First-principles data

Na2LiVO4 (Pc) (gap: G0W0) was studied in the Bethe-Salpeter equation (on r2SCAN's bands), where its BSE binding energy of the lowest singlet exciton equals 3.077 eV, its energy of the first bright exciton relative to the lowest singlet exciton equals 382 meV, its energy of the first non-dark singlet exciton relative to the lowest singlet equals 382 meV, its total oscillator strength per unit volume of the lowest-energy bright exciton equals 0.22 per nm³, its oscillator strength of the first bright exciton along its strongest polarization direction equals 0.7 per nm³ and its E(S1) − E(T1) equals 325.8 meV.

Within HSE06, TiOCl2 (Imm2) is found to have a computed Eg of 3.32 eV.

Li8PtO6 (R-3) was studied in r2SCAN, where its average volume per atom equals 8.4 Å3/atom.

La4NiN4 (I4/mmm) was studied in r2SCAN, where its average volume per atom equals 17.8 Å3/atom.

Within DD-r2SCANH, NaCa2SiN3 (C2/m) is found to have a computed Eg of 4.31 eV.

Li2ZnAl (F-43m) was studied in isotropic Eliashberg theory in PBEsol, where its isotropic Migdal–Eliashberg critical temperature equals 0.0 K.

PbLaO2Cl (I4mm) was studied in HSE06, where its computed minimum direct band gap equals 4.43 eV.

Within G₀W₀@r2SCAN (with r2SCAN's spin-orbit coupling added), NaPb2IO6 (P21/c) is found to have a computed direct bandgap Eg,dir (G0W0 with SOC) of 4.75 eV and a computed energy difference between the lowest direct and fundamental quasiparticle gaps (G₀W₀ including spin–orbit coupling) of 0.09 eV.

Ba5Tl2In3Pb (P-6m2) was studied in isotropic Eliashberg theory in PBEsol, where its isotropic Migdal–Eliashberg critical temperature equals 0.4 K.

Within r2SCAN+rVV10, LiLaSnSe4 (Ama2) is found to have an average volume per atom of 26.8 Å3/atom.

Ba3Ir(CN)3 (P63/m) was studied in r2SCAN, where its r2SCAN coherence fraction κC/(κP + κC) at room temperature equals 9 %, its max-to-min anisotropy ratio of the phonon thermal conductivity at room temperature from r²SCAN BTE calculations equals 1.87, its lowest directional κL at room temperature (r2SCAN, phonon BTE) equals 1.50 W/(m·K), its average frequency-normalised phonon broadening at room temperature at the r2SCAN level equals 3.9 %, its largest principal value of the r2SCAN BTE lattice thermal conductivity tensor at room temperature equals 2.80 W/(m·K) and its κ-weighted median phonon MFP (r2SCAN, BTE, 300 K) equals 35.2 nm.

HgBr2 (mercuric bromide) (I-42d) was studied in the Wannier-Mott model (on r2SCAN's masses and permittivity), where its a_exc (Wannier-Mott) equals 10.7 Å and its Wannier-Mott exciton binding energy equals 0.154 eV.

K3SrB5O10 (P-1) was studied in r2SCAN, where its ε∞ equals 2.44.

Within optB86b-vdW, thallium fluoride-I is found to have a net spin moment of 0.00 μB per atom.

Within r2SCAN, Heusler Ni2ZrIn (Fm-3m) is found to have a computed Eg of 0.00 eV.

KInGe2O6 (C2/c) was studied in r2SCAN, where its net spin moment equals 0.00 μB per atom.

filled skutterudite YOs4P12 was studied in PBEsol, quasi-harmonic to first order, where its average αL (PBEsol, 300–1000 K) equals 8.1 ppm/K, its αL (directional mean, 300 K, PBEsol) equals 7.2 ppm/K, its PBEsol Grüneisen parameter γ at room temperature equals 1.74 and its αV BT (300 K, PBEsol) equals 4.00 MPa/K.

Zr5Ti (P-62m) was studied in PBEsol, Reuss's bound at 300 K, where its BR (300 K, PBEsol) equals 98.2 GPa.

Within r2SCAN, NaH3F4 (R32) is found to have a computed minimum direct band gap of 8.27 eV.

Within LDA, Rb2CaSiO4 (I-4) is found to have a computed minimum direct band gap of 3.66 eV.

Within r2SCAN, Nd2Ti3O9 (Pnma) (remark: 4f levels left out) is found to have a computed Eg of 2.79 eV.

Na2Tl (Immm) was studied in r2SCAN, where its ΔHf equals -0.11 eV per atom.

Within r2SCAN+rVV10, BaBeCl4 (C2/m) is found to have a D_calc of 3.06 g cm⁻³ and a cohesive energy of 4.27 eV per atom.

HfMo8Ga (P-1) (ISPIN = 1) was studied in r2SCAN, where its D_calc equals 10.56 g cm⁻³, its cohesive energy equals 5.47 eV per atom and its density of states at the Fermi level equals 0.53 per eV per atom.